First-principles data

We ran HSE06 on r2SCAN geometries on an O atom (bonded to 3 In and 1 Zn; 3.68 Å from the defect) at an O vacancy (charge +2; the missing O was bonded to 3 In and 1 Ga; nearest metals Ga at 2.1 Å, In at 2.4 Å, In at 2.4 Å, In at 2.6 Å and In at 3.1 Å) in low-density a-InGaZnO4 (ρ = 5.53 g/cm³) (remark: such values missed their lab check; a learned potential made the glass) and found that its quadrupole coupling C_Q of ¹⁷O is -1.03 MHz.